Simulation summary

clean ruthenium (0001) surface, reaction RuO4 → RuO3* + O* at a full inhibitor layer of acetylacetone (enol) (bound by Hacac → C5H7O2* + ½ H2; 2.5 per nm²), 1.57 nm² slab cell, gas phase at 10 Pa | transition-state theory on rev-vdW-DF2//r²SCAN+rVV10 (remark: not checked against measurements; its electronic state is in doubt; the inhibitors move aside, over an unknown barrier; with estimated vibrations) | log10 of the net turnover frequency in s⁻¹ at 150 °C, neglecting competing reactions 4.3 | log10 of the net turnover frequency in s⁻¹ at 250 °C, neglecting competing reactions 4.3 | log10 of the net turnover frequency in s⁻¹ at 350 °C, neglecting competing reactions 4.2
gaseous ScCp2(NHMe) | PBE0-D3(BJ) | shortest Sc–C bond distance between the central atom and a ligand 2.463 Å | maximum centre–ligand Sc–C bond distance 2.495 Å | Sc-N bond distance, center to ligand 2.005 Å | q_IAO of the central Sc 1.28 e | Q_Bader of the central Sc 1.85 e
otherwise hydrogen-terminated silicon (001)-(2×1) with one antimony atom just below the adsorption site, reaction Ge2H6(g) → GeH3* + GeH3* (dissociative adsorption) at the two atoms of one dimer (bare Si and bare Si), 2.36 nm² supercell | transition-state theory on HSE06-D3(BJ)//r²SCAN+rVV10 (remark: r2SCAN+rVV10 missed its lab check on barriers) | log10[k(800 °C)/s⁻¹], starting from the adsorbed state 9.6 | log10[k(1000 °C)/s⁻¹], starting from the adsorbed state 10.1
the reaction SiICH3* → CH3* + SiI* on Si-terminated tetragonal WSi2(112) | optB88-vdW//rev-vdW-DF2 (remark: not checked against measurements) | ΔE of reaction with adsorbates at infinite separation -0.17 eV
Zr2CuSi4 (Cmcm), r2SCAN structure, axes c < a < b | r²SCAN+SOC + Boltzmann transport with a constant mean free path (remark: the same calculation in r2SCAN missed its lab check; so anisotropic that a polycrystal's value can lie far from the mean) | n_H(295 K) from the magnitude of the mean Hall coefficient 0.899 ×10²² cm⁻³ | ratio of Hall mobility to mean free path (in nm) at 295 K 2.91 cm²/Vs
neutral Te atom interacting with a neutral La atom in vacuum, lowest-energy electronic solution found, vs. two non-interacting atoms | scalar-relativistic PBE0 (remark: not checked against measurements) | interaction potential at an internuclear distance of 0.35 Å 10415.8 eV | interaction potential at an internuclear distance of 0.4 Å 7229.6 eV | interaction potential at an internuclear distance of 0.45 Å 5168.1 eV | interaction potential at an internuclear distance of 0.5 Å 3769.9 eV | interaction potential at an internuclear distance of 0.6 Å 2062.9 eV | interaction potential at an internuclear distance of 0.7 Å 1242.2 eV
alpha-Al2O3 (R-3c), vacancy of O next to a vacancy of O, charge +1, spin 1/2, about Ci symmetry, nucleus: Al with 4 O at 1.85 to 1.97 Å, 3.27 Å from the atom with the most spin, mean of 2 alike | r²SCAN on HSE06 geometries (remark: the isotropic part lacks core polarization) | ²⁷Al Fermi contact coupling A_iso -106 MHz | axial hyperfine coupling constant b of ²⁷Al with A∥ = a + 2b 10.8 MHz
one Sc atom on free-standing monolayer 1H-WS2 with two neighbouring empty S columns, at the transition state for passing through | r²SCAN+rVV10 (remark: the spin state depends on the k-mesh) | Hirshfeld magnetic moment of Sc 0.33 μ_B | net spin moment 1 μ_B
Sn3Lu5 (#193), structure optimized with r2SCAN | HSE06 + Boltzmann transport with a constant mean free path (remark: the same calculation in r2SCAN missed its lab check; may not be converged) | ordinary R_H (B ∥ a, B → 0, 295 K) -7.52 ×10⁻¹⁰ m³/C | low-field ordinary R_H (295 K, H ∥ c) -9.57 ×10⁻¹⁰ m³/C | direction-averaged initial slope dρ_H/dB of the ordinary Hall resistivity at 295 K (negative if electron-like) -8.20 ×10⁻¹⁰ m³/C
Si, boron at an interstitial site (B_{i}), charge 0, spin 1/2, about Cs symmetry, nucleus: Si with 4 Si at 2.32 to 2.35 Å, 6.67 Å from the atom with the most spin | PBEsol on HSE06 geometries (remark: this charge is never the stable one; the isotropic part lacks core polarization) | A_iso(²⁹Si) -14.7 MHz | A_dip(²⁹Si) (A∥ = A_iso + 2A_dip) -1.28 MHz
otherwise hydrogen-terminated silicon (001)-(2×1) with one carbon atom just below the adsorption site, reaction Ge2H6(g) → GeH3* + GeH3* (dissociative adsorption) at the two atoms of one dimer (bare Si and bare Si), 2.36 nm² supercell | transition-state theory on rev-vdW-DF2//r²SCAN+rVV10 (remark: r2SCAN+rVV10 missed its lab check on barriers; a lower path may exist) | log10[k(800 °C)/s⁻¹], starting from the adsorbed state 8.1 | log10[k(1000 °C)/s⁻¹], starting from the adsorbed state 8.7
gaseous Ir(EtCp)2, name: bis(ethylcyclopentadienyl)iridium | ωB97M-V without VV10//ωB97X-D3(BJ) (remark: not checked against measurements) | static isotropic electronic polarizability α_iso 28.3 Å³
the gas-phase dissociative electron attachment e⁻ + AlMe2(AsH3) → AlMe(AsH3)⁻ + CH3 | r²SCAN-D4//ωB97X-D3(BJ) (remark: not checked against measurements) | E_th (thermochemical, 0 K) 1.83 eV
GaEt3 adsorbed on hydroxylated hexagonal La2O3(0001), with 10.0 OH per nm², not dissociated, surface concentration 0.83E14 cm-2 | r²SCAN+rVV10 (remark: one of several forms of this termination; the surface is metastable, as it has a lower form) | E_def(surface) 0.37 eV | adsorbate strain energy (distortion/interaction analysis) 0.53 eV | interaction energy between the deformed adsorbate and the deformed surface -2.65 eV | change in nonlocal dispersion energy on adsorption -0.55 eV
the first transition state in the aqueous cleavage of the Si-N bond of Si(OH)3-NHSiF3 (a cluster model of silicon nitride) by H3PO4, 3 further explicit waters, etchant at 1 mol/L, associative path; at this point: Si-O forms | B3LYP-D4/C-PCM | d(Si–N) for the bond to the leaving group 1.730 Å | imaginary-mode frequency ν_i (magnitude) 112 cm-1 | internuclear distance of the nascent Si–O bond 2.224 Å | entering group–reaction centre–leaving group angle 81 degrees
splitting of surface-bound HCl into adsorbed chlorine and hydrogen atoms on Ni/Si-terminated NiSi(111) | harmonic transition-state theory on r²SCAN+rVV10//rev-vdW-DF2 (remark: the same calculation in rev-vdW-DF2 missed its lab check on barriers) | 200 °C forward rate constant, log10(k/s⁻¹) 12.1 | 300 °C forward rate constant, log10(k/s⁻¹) 12.0 | 400 °C forward rate constant, log10(k/s⁻¹) 12.0 | 300 °C reverse rate constant per site at unit coverages, log10(k/s⁻¹) -5.6 | common logarithm of the reaction probability per molecule striking the surface from the gas at 300 °C -0.2
a-InZnO (In:Zn = 2:1), O atom (bonded to 2 In and 2 Zn at 1.95 to 2.21 Å), non-defective cell, melt-quench realization 1 | LAK on r²SCAN geometries (remark: such values missed their lab check; a learned potential made the glass; the sign means little, as η is near 1) | ¹⁷O quadrupolar coupling constant C_Q 1.35 MHz
tetragonal (P42/nmc) ZrO2 with Ba on 6.25% of the cation sites and compensating vacancies on 3.12% of the O sites, clamped to the polar phase's (111) plane at -2% biaxial strain, in its own lowest orientation, one quasi-random Zr30Ba2O62 cell | PBEsol (remark: the same calculation in r2SCAN+rVV10 missed its lab check; the tetragonal cell is distorted, and is tetragonal only on average) | direction-averaged clamped-strain static permittivity 35.0 | static ε_zz at fixed strain, z along the film normal and the fourfold axis at about 55° to z 35.8 | lowest principal static dielectric constant at constant strain 24.5 | intermediate principal low-frequency dielectric constant at constant strain, ionic plus electronic 37.5 | largest principal low-frequency dielectric constant, clamped (fixed strain) 43.0
conversion of adsorbed CH3CO and adsorbed oxygen into adsorbed CH2CO and adsorbed OH on Ni(111) | harmonic transition-state theory on optB88-vdW//rev-vdW-DF2 (remark: the same calculation in rev-vdW-DF2 missed its lab check on barriers; the barrier may be too low, as DFT didn't follow the whole path) | log10 of the forward rate coefficient in s⁻¹ per surface site at 200 °C, for unit coverages of the reactants 1.2 | log10 of the forward rate coefficient in s⁻¹ per surface site at 300 °C, for unit coverages of the reactants 3.1 | log10 of the forward rate coefficient in s⁻¹ per surface site at 400 °C, for unit coverages of the reactants 4.5 | 300 °C reverse rate constant per site at unit coverages, log10(k/s⁻¹) 7.4
wet-etch step in which aqueous NH2OH, reacting through its O, breaks the Si-O bond of Si(OSiH3)F2-OSiH3 (cluster model for SiO2), 3 extra explicit H2O, [etchant] = 1 M, associative pathway | ωB97M-V/C-PCM//B3LYP-D4 (remark: this method missed its lab check) | Gibbs free energy of the third intermediate (adduct) relative to the separated reactants at 25 °C 51.5 kJ/mol | ΔG(separated reactants → adduct Int4) at 25 °C 48.3 kJ/mol | ΔG(TS4) vs. separated reactants (Si–O cleavage, 25 °C) 51.2 kJ/mol | Gibbs energy ΔG of the post-reactive complex relative to the reactants at infinite separation (25 °C) 23.3 kJ/mol
the MnP-type NiSi(010) / CsCl-type IrAl(110) junction, listed from the bottom up, matched at 4:9 surface cells, strained by up to 1.9%, each crystal's close-packed rows turned from the last one's by 9° | LAK + Landauer transport (remark: the same calculation in r2SCAN missed its lab check on sharp joins of pure metals; an idealized interface) | RA 4.91 fΩ m² | mean probability of reflection for electrons arriving from the underlying NiSi 76.4 % | R̄ for electrons incident from the upper IrAl 50.6 % | Landauer–Büttiker conductance per unit area 0.1293 ×10¹⁵ S/m²
SnAuCu (#139), (001) surface orientation, [100] transport direction, no grain boundaries, purely diffuse surface scattering | r²SCAN + a Boltzmann size-effect model (remark: not checked against measurements; its bulk resistivity comes from a calculation that missed its lab check) | square-wire resistivity at 295 K and 5 nm linewidth 28.4 μΩ·cm | square-wire resistivity at 295 K and 10 nm linewidth 18.5 μΩ·cm | square-wire resistivity at 295 K and 20 nm linewidth 13.5 μΩ·cm
gaseous InH2(NHMe), name: dihydrido(methylamido)indium | binary-encounter-Bethe (BEB) theory on Hartree-Fock orbitals with an ωB97M-V threshold (remark: not checked against measurements) | total electron-impact ionization cross section at 70 eV 10.3 Å² | total electron-impact ionization cross section at 100 eV 10.0 Å² | total electron-impact ionization cross section at 200 eV 8.14 Å² | total electron-impact ionization cross section at 500 eV 4.92 Å² | total electron-impact ionization cross section at 1000 eV 3.03 Å²
charge-compensated Mg-doped tetragonal Hf0.5Zr0.5O2 (P42/nmc) with Mg on 3.12% of cation sites and vacancies on 1.56% of O sites, film constrained in plane to the (001) net of the polar phase, biaxially strained by -1%, own lowest-energy orientation, alloy modeled by one Zr16Hf15MgO63 SQS | r2SCAN (remark: not checked against measurements) | calculated energy gap (counting any defect levels) 4.6 eV
Al2Cu (#140), freestanding NW (wire axis ∥ [110], D = 1.48 nm), 102 atoms per unit cell, composition Al68Cu34, T = 300 K, transport along the wire axis | RPBE on rescaled r²SCAN geometries (remark: not checked against measurements; the k-mesh may miscount a channel) | conductance in the ballistic limit 11.1 G₀ | specific ballistic conductance G_b/A 0.480 ×10¹⁵ S/m² | ballistic G/A as a fraction of the bulk value 0.544 | ratio of electrical conductivity to that of the bulk for a common constant relaxation time 0.186
a-Si3N4 slab terminated by NH2 (4.3 nm⁻²) and NH (4.3 nm⁻²), reaction [C2H3O2]* + Hf(MeCp)2Me(OMe) → Me* + [C2H3O2]Hf(MeCp)2(OMe) (Hf(MeCp)2Me(OMe) = methoxo(methyl)bis(methylcyclopentadienyl)hafnium) at a full inhibitor layer of acetic acid (bound by AcOH + NH2* → C2H3O2* + NH3; 4.3 per nm²), surface cell area 1.16 nm² | HSE06-D3(BJ)//r²SCAN+rVV10 (remark: not checked against measurements; its edge-sharing tetrahedra may be unusually reactive; one patch of a glass that a learned potential made; the separated products may be too high; the slab has a lower form) | reaction energy between isolated reactants and isolated products -0.41 eV
SiO2 on (11-20) 4H-SiC, Si atom (bonded to 1 O at 1.67 Å and 3 C at 1.81 to 1.92 Å; 1.8 Å from the defect's centre; 0.8 Å into the 4H-SiC from the interface) at a C dangling bond (backed by three Si) (charge -1; 0.8 Å into the 4H-SiC from the interface) in a stack | r²SCAN ΔSCF on HSE06 geometries (remark: atoms' shifts narrowly missed their lab check; one small model of the interface; the frozen core made Si's shifts 12% too large in test molecules) | Si 2p BE shift vs. the same atom without the defect -1.02 eV
bare Mo(110), acetone adsorbed, 1.12 nm² cell | optB88-vdW//r²SCAN+rVV10 (remark: not checked against measurements; the adsorbed molecule has a nearly broken bond) | adsorption energy for molecular (undissociated) adsorption, negative if favorable -1.93 eV
Cl on O's site in amorphous In-Ga oxide (In:Ga = 2:1), at an O site originally bonded to In at 2.08 Å, In at 2.14 Å, In at 2.15 Å, In at 2.40 Å, Fermi level at the conduction band minimum, against ½Cl2 and ½O2 | HSE06 (remark: a learned potential made the glass; not checked against measurements; one site in one model; includes a lasting rearrangement of the glass) | ΔE_f (charge -1) 3.86 eV
clean tungsten (110) surface, imidazole adsorbed, 1.13 nm² slab cell, gas phase at 10 Pa | transition-state theory on rev-vdW-DF2//r²SCAN+rVV10 (remark: this method missed its lab check on desorption) | log10 θ_eq of the intact molecule at 250 °C, neglecting reactions 0.0
gas-phase dissociative ionization e⁻ + Ge(OMe)2 → Ge(OMe)⁺ + OCH3 + 2 e⁻ | PBE0-D3(BJ)//ωB97X-D3(BJ) (remark: not checked against measurements) | E_th (thermochemical, 0 K) 10.30 eV
bare InP(110), reaction Ga(C2H5)3(g) → Ga(C2H5)2* + C2H5* (dissociative adsorption; Ga(C2H5)2 goes to the P atom and C2H5 to the In atom) at two top atoms that surface each other across a trough (bare In and bare P), 1.47 nm² supercell | rev-vdW-DF2//r²SCAN+rVV10 (remark: r2SCAN+rVV10 missed its lab check on barriers) | barrier height referenced to the adsorbed state 0.18 eV | transition-state energy relative to the separated reactants -1.12 eV | reverse barrier 0.06 eV